Calculated properties

When VCo7 in P-6m2 is calculated with optB86b-vdW (remark: doubtful), the electronic DOS in a window of about ±0.2 eV centered on the Fermi energy is 0.997 states/eV per atom, the spin polarization near the Fermi level is -50.33 % and the largest single-site spin moment (m_max) is 1.489 μB.